clean cobalt (0001) surface, tetrakis(dimethylamido)molybdenum adsorbed, lateral cell area: 0.84 nm²; r2SCAN+rVV10 (remark: crowded by its periodic images); energy of molecular adsorption, with negative values meaning bound -2.93 eV
amorphous oxide of In and Zn in the atomic ratio 1:1, 13 O atoms (those within 4 Å of the defect) at an O vacancy holding one H (charge +1; as H on metal; the missing O was bonded to 4 In; nearest metals In at 2.1 Å, In at 2.2 Å, In at 2.8 Å, Zn at 3.2 Å and In at 3.2 Å); r2SCAN meta-GGA (remark: not checked against measurements; a learned potential made the glass; includes a lasting rearrangement of the glass; without the cell's charged background, about 0.2 eV higher per unit of positive charge); average initial-state O 1s core-level binding energy shift relative to the same atoms in the defect-free structure -0.03 eV
shorted capacitor of (0001)-oriented wurtzite-type AlN with (001)-oriented, SrO-terminated SrIrO3 electrodes, 8-cation-plane slab, perovskite SrIrO3 (cubic phase) strained in plane to fit the ferroelectric, abrupt interfaces, no domain walls; TASK on r2SCAN+rVV10 geometries (remark: the same calculation in r2SCAN+rVV10 missed its lab check; an electrode reconstructed; carriers spilled into the film in r2SCAN+rVV10, so barriers and fields reflect a pinned band edge, not the interface; includes any change in the interface's bonding); change in electron Schottky barrier height on polarization reversal (P away from minus toward the electrode) 3.35 eV
AlN (aluminum nitride) (space group No. 186), substitutional As solute on the Al site at the (0001) growth fault (I1), net charge 0 e; r2SCAN meta-GGA; arsenic Bader net charge at the nearest site to the fault plane 1.30 e; nearest-neighbour distance of As at the site closest to the fault plane 1.936 Å; arsenic Bader net charge away from the fault (bulk-like site) 1.31 e; nearest-neighbor distance of As far from the fault 1.942 Å; ΔV_rel at a site remote from the fault plane 7.3 Å^3